Computed values

Compound, Space group, System, Theory, Density of electronic states g(E) within roughly 0.2 eV on either side of the Fermi level [states/eV per atom]
(100)-oriented MoZrSi surface, Pnma, thickness t = 13.9 Å, r²SCAN, 0.550